First-principles data

Calculations on ordered Hf₂Te₂.₅S₀.₅ in C2/m with PBEsol yield a density of states within about 0.2 eV of the Fermi level of 0.320 states/eV per atom.

Calculations on Co₃Cr in I4/mmm (+1% biaxial strain parallel to (001)) with r²SCAN yield a density of states within about 0.2 eV of the Fermi level of 0.989 states/eV per atom, a mean Fermi velocity of 3.063 10⁵ m/s, a spin polarisation near the Fermi level of -16.43 % and a largest spin moment on one atom of 1.659 μB.

Calculations on A15 V3Pd in Pm-3n (+3.6% shear strain between [110] and [001]) with vdW-DF2 yield a density of states within about 0.2 eV of the Fermi level of 1.624 states/eV per atom.

With HSE03, we obtain for IrAl3 in P63/mmc a density of states within about 0.2 eV of the Fermi level of 0.188 states/eV per atom.

Calculations on VNi in P4/mmm (-1% uniaxial strain along [001]) with rSCAN yield a density of states within about 0.2 eV of the Fermi level of 0.923 states/eV per atom and a mean Fermi velocity of 3.737 10⁵ m/s.

Calculations on Ni₂AgAsO₆ in R3 (NM calculation) with MS-B86bl yield a density of states within about 0.2 eV of the Fermi level of 0.808 states/eV per atom.

Calculations on Zn₂YO₆ in P3̄1m with TASK (remark: doubtful: the cells may be in different spin or electronic states, so their differences needn't come from the stated change) yield a density of states within about 0.2 eV of the Fermi level of 1.277 states/eV per atom.

Calculations on PtK₄P₂ in R3̄m with rSCAN yield a density of states within about 0.2 eV of the Fermi level of 0.851 states/eV per atom.

With rev-vdW-DF2, we obtain for WZr₈ in I4/mmm a density of states within about 0.2 eV of the Fermi level of 1.494 states/eV per atom.

Calculations on Sn₄PdRhBa₂ in Amm2 (+1.5% biaxial strain parallel to (100)) with vdW-DF-C09 (remark: doubtful: the k-mesh, or the interpolation on it, may be too coarse) yield a density of states within about 0.2 eV of the Fermi level of 0.470 states/eV per atom.

With HSE06, we obtain for Nb₅Se₄ in I4/m ([001], [100] shear strain component = +0.75%) a density of states within about 0.2 eV of the Fermi level of 0.402 states/eV per atom.

Calculations on Nb₂Ta₆Hf in P3̄m1 with HSE06 yield a density of states within about 0.2 eV of the Fermi level of 1.002 states/eV per atom.